orthorhombic Zn2HfO4(010) slab (Pbam), 4.8 Å film by TASK → conduction band minimum below the vacuum level 1.33 eV
GeSi5 (P2/c), (001) surface, 12.3 Å film, hydrogen-capped by optB88-vdW (remark: doubtful: the cells may differ in a second way, such as a distortion that only some of them made, so their differences needn't come from the stated change) → conduction band minimum below the vacuum level 3.83 eV
KMnSbI6 (P312), (11-20) surface, 15.1 Å film by r²SCAN → conduction band minimum below the vacuum level 3.80 eV
FeP4, thin (110)-oriented layer, about 9 Å thick by LDA → conduction band minimum below the vacuum level 5.03 eV
low-temperature CrI3, two-dimensional crystal, 2 layers by vdW-DF2 → conduction band minimum below the vacuum level 4.73 eV
trigonal RbLiSnCl6(11-20) slab (P312), 6.5 Å film by r2SCAN+D3(BJ) → conduction band minimum below the vacuum level 4.29 eV
GaInAs2 (Pmc21), (110) surface, 7.2 Å film by sX-LDA → conduction band minimum below the vacuum level 4.09 eV
BeCdZnTe3 (P3m1), (11-20) surface, 6.4 Å film by r²SCAN → conduction band minimum below the vacuum level 3.67 eV